We ran r2SCAN+rVV10//rev-vdW-DF2 on the reaction TiBr* + H* → Ti* + HBr* on Si/Ti-terminated C54-TiSi2(131) (axes a < b < c) (remark: the same calculation in rev-vdW-DF2 missed its lab check; no saddle, and the path may rise further; the top lies below the separated reactants or products) and found that its energy of the proposed path's top above the separately adsorbed reactants is 2.08 eV.